When ZrIrSi (zirconium iridium silicide) (Pnma) is calculated with PBEsol, the mass density is 10.93 g/cc, the energy relative to competing phases is -119 meV atom⁻¹ and the density of states at the Fermi level is 0.61 per eV per atom.

We ran RPBE on a (0001) slab of Pd₂Ta₅Mo₂N₆ (palladium tantalum molybdenum nitride) (R3m) and found that its H adsorption energy (RPBE) is -0.19 eV.

When BaRhSi (barium rhodium silicide) (P4/nmm) (elements: metals) is calculated with r²SCAN (remark: another defect is cheaper), the minimum swap energy ΔE_swap over pairs of unlike atoms is 4.85 eV.

When Sc₂Fe₂Br (scandium iron bromide) (P6₃/mmc) is calculated with r²SCAN, the mass density is 4.94 g/cc, the cohesive energy is 4.23 eV atom⁻¹ and the density of states at the Fermi level is 0.296 per eV per atom.

When CrMn₄Si₂ (chromium manganese silicide) (Ibam) is calculated with r²SCAN, the largest local moment is 3.44 μB, the volume magnetization μ0M is 0.23 T and the magnitude of the spin polarisation P at the Fermi energy is 31 %.

We ran r²SCAN on Zr3C2 (Fddd) and found that its formation energy per atom is -0.9 eV atom⁻¹.

When AcFeGe₂O₇ (P3₁21) is calculated with r2SCAN+U, the average volume per atom is 14 Å3/atom.

We ran r2SCAN+rVV10 on ThHf₂N₄ (thorium hafnium nitride) (Pnma) and found that its incompressibility is 215 GPa.

In the lab, GeS (Pnma) shows a cohesive energy of 715 kJ/mol (heats of formation). In the lab, GeS (amorphous) shows a density of 3.31 g/cm³ (freshly precipitated powder). We ran r2SCAN+rVV10 on GeS (Cmcm) and found that its mass density is 3.63 g/cc, its energy relative to competing phases is 28 meV atom⁻¹ and its cohesive energy is 3.84 eV atom⁻¹.

When NbFeAs (niobium iron arsenide) (F4̄3m) is calculated with r²SCAN, the net magnetization is 0.0 Bohr magnetons per atom.

When a (112̄3) slab of Zr₃N₂ (zirconium nitride) (R3̄c) is calculated with r²SCAN, the γ_surf is 1.9 J m⁻².

When RaHfN2 (Pbca) is calculated with r²SCAN, the average volume per atom is 20 Å3/atom.

When the (114) surface of VNi12CuZn2 (P4/mmm) is calculated with r²SCAN (remark: on (114), next to Ni and V), the activation barrier Ea for N₂(ads) dissociation calculated with the r2SCAN functional is 0.84 eV, the r²SCAN barrier height Eb for dissociative chemisorption of gaseous N₂ is 0.21 eV, the r2SCAN energy of N₂ fragments coadsorbed on neighboring sites is -0.57 eV and the r2SCAN transition-state energy for N₂ dissociation is 0.21 eV.

We ran the study of a defect (r2SCAN, against HSE06's band edges) on an Au interstitial defect in HfGeO₄ (I4₁/a) and found that its defect formation energy at mid-gap under the most favorable growth conditions is 7.73 eV and its gold interstitial defect formation energy relative to the pure element, with the Fermi level at midgap is 7.73 eV.

When the Sr₂P₇I (100) surface (P2₁3) is calculated with r²SCAN, the ionization potential (IP) is 5.2 eV.

We ran r²SCAN on HfSiTe (P4/nmm) and found that its formation energy per atom is -0.8 eV atom⁻¹.